Computed values

Q: What does r²SCAN give for an O atom (bonded to 1 In and 2 Ga; 2.56 Å from the defect) at an O vacancy holding one H (charge +1; as H on metal; the missing O was bonded to 1 In, 1 Ga and 1 Zn; nearest metals In at 1.7 Å, Zn at 2.1 Å, Ga at 2.4 Å, In at 3.2 Å and In at 3.4 Å) in amorphous oxide with a metal composition of In:Ga:Zn = 2:3:1 (remark: such values missed their lab check; a learned potential made the glass; includes a lasting rearrangement of the glass)?
A: The ¹⁷O quadrupolar coupling constant C_Q is 5.92 MHz and the quadrupolar asymmetry parameter ηQ is 0.77.

Q: What does r²SCAN give for an O atom (bonded to 2 Ga; 2.99 Å from the defect) at an O vacancy holding one H (charge +1; as H on metal; the missing O was bonded to 3 Ga; nearest metals Ga at 1.9 Å, Ga at 2.2 Å, Ga at 2.2 Å, Ga at 3.2 Å and Ga at 3.4 Å) in glassy Ga₂O₃ (remark: such values missed their lab check; a learned potential made the glass)?
A: The ¹⁷O quadrupolar coupling constant C_Q is -5.91 MHz and the quadrupolar asymmetry parameter ηQ is 0.67.

Task: estimate the r²SCAN result for an O atom (bonded to 1 In and 2 Ga at 1.84 to 2.32 Å) in In-Ga-O in the amorphous phase (In:Ga at. ratio 1:2) (quenched structure 3, no defects) (remark: such values missed their lab check; a learned potential made the glass).
Answer: ¹⁷O quadrupolar coupling constant C_Q 4.97 MHz and quadrupolar asymmetry parameter ηQ 0.76

Task: estimate the r²SCAN result for an O atom (bonded to 2 Ga and 1 Zn; 3.60 Å from the defect) at an O vacancy holding one H (charge +1; as H on metal; the missing O was bonded to 2 Ga and 1 Zn; nearest metals Ga at 1.6 Å, Ga at 2.0 Å, Zn at 2.5 Å, Zn at 3.1 Å and Zn at 3.3 Å) in Ga-Zn-O in the amorphous phase (Ga:Zn at. ratio 1:1) (remark: such values missed their lab check; a learned potential made the glass).
Answer: ¹⁷O quadrupolar coupling constant C_Q 4.73 MHz and quadrupolar asymmetry parameter ηQ 0.59

Q: What does LAK on r²SCAN geometries give for an O atom (bonded to 3 In and 1 Zn; 3.36 Å from the defect) at an O vacancy with one H 3.8 Å away (charge -1; as H on metal; the missing O was bonded to 3 In and 1 Zn; the metals nearest to the vacant site are Zn at 1.8 Å, In at 1.8 Å, In at 2.2 Å, Zn at 2.9 Å and In at 3.2 Å) in In-Zn-O in the amorphous phase (In:Zn at. ratio 2:1) (remark: such values missed their lab check; a learned potential made the glass; it may ionize in a larger cell; metals trap two of the electrons, and in HSE06 such forms are almost never as stable as charge +1)?
A: The ¹⁷O quadrupolar coupling constant C_Q is 3.47 MHz.

Task: estimate the HSE06 on r²SCAN geometries result for an O atom (bonded to 2 Ga and 2 Zn; to 2 Ga and 1 Zn without the defect; 2.77 Å from the defect) at an O vacancy holding one H (charge -1; as H on metal; the missing O was bonded to 2 Ga and 1 Zn; nearest metals Ga at 1.7 Å, Zn at 2.0 Å, Ga at 2.5 Å, Zn at 3.0 Å and Ga at 3.1 Å) in Ga-Zn-O in the amorphous phase (Ga:Zn at. ratio 2:1) (remark: such values missed their lab check; a learned potential made the glass; metals trap two of the electrons).
Answer: ¹⁷O quadrupolar coupling constant C_Q 3.72 MHz

Task: estimate the r²SCAN result for an O atom (bonded to 1 In and 2 Ga at 1.85 to 2.24 Å) in In-Ga-O in the amorphous phase (In:Ga at. ratio 1:1) (quenched structure 6, no defects) (remark: such values missed their lab check; a learned potential made the glass).
Answer: ¹⁷O quadrupolar coupling constant C_Q -4.48 MHz and quadrupolar asymmetry parameter ηQ 0.71

Task: estimate the HSE06 on r²SCAN geometries result for an O atom (bonded to 4 In; 2.52 Å from the defect) at interstitial H (charge -1; as H on metal; nearest metals In at 1.8 Å, Ga at 2.1 Å, In at 2.7 Å, In at 2.9 Å and In at 3.3 Å) in In-Ga-O in the amorphous phase (In:Ga at. ratio 3:1) (remark: such values missed their lab check; a learned potential made the glass; usually not the lowest form at this charge).
Answer: ¹⁷O quadrupolar coupling constant C_Q -2.22 MHz

Q: What does LAK on r²SCAN geometries give for an O atom (bonded to 3 Ga; 2.86 Å from the defect) at interstitial H (charge +1; as a hydroxyl; nearest metals Ga at 2.5 Å, Ga at 2.6 Å, Ga at 2.6 Å, Ga at 3.1 Å and Ga at 3.2 Å) in amorphous oxide with a metal composition of In:Ga:Zn = 1:4:1 (remark: such values missed their lab check; a learned potential made the glass)?
A: The ¹⁷O quadrupolar coupling constant C_Q is 5.48 MHz.

Task: estimate the LAK on r²SCAN geometries result for an O atom (bonded to 2 In and 2 Zn; 3.22 Å from the defect) at an O vacancy with one H 2.6 Å away (charge +1; as H on metal; the missing O was bonded to 1 In and 3 Zn; the metals nearest to the vacant site are Zn at 2.4 Å, Zn at 2.6 Å, Zn at 2.7 Å, In at 2.9 Å and Zn at 3.1 Å) in In-Zn-O in the amorphous phase (In:Zn at. ratio 1:5) (remark: such values missed their lab check; a learned potential made the glass; includes a lasting rearrangement of the glass).
Answer: ¹⁷O quadrupolar coupling constant C_Q -3.04 MHz

Task: estimate the r²SCAN result for an O atom (bonded to 3 Ga; 2.94 Å from the defect) at an O vacancy with one H 2.2 Å away (charge -1; as H on metal; the missing O was bonded to 2 Ga and 1 Zn; the metals nearest to the vacant site are Ga at 1.4 Å, Ga at 1.6 Å, Zn at 2.4 Å, Ga at 2.7 Å and Zn at 3.1 Å) in amorphous Ga-Zn oxide (Ga:Zn = 5:1) (remark: such values missed their lab check; a learned potential made the glass; metals trap two of the electrons).
Answer: ¹⁷O quadrupolar coupling constant C_Q 5.78 MHz and quadrupolar asymmetry parameter ηQ 0.31

Q: What does LAK on r²SCAN geometries give for an O atom (bonded to 1 In, 1 Ga and 2 Zn; 2.74 Å from the defect) at interstitial H (charge -1; as H on metal; nearest metals Ga at 1.8 Å, In at 1.9 Å, Ga at 3.1 Å, Ga at 3.3 Å and Ga at 3.3 Å) in amorphous oxide with a metal composition of In:Ga:Zn = 1:3:2 (remark: such values missed their lab check; a learned potential made the glass; usually not the lowest form at this charge; includes a lasting rearrangement of the glass)?
A: The ¹⁷O quadrupolar coupling constant C_Q is -1.78 MHz.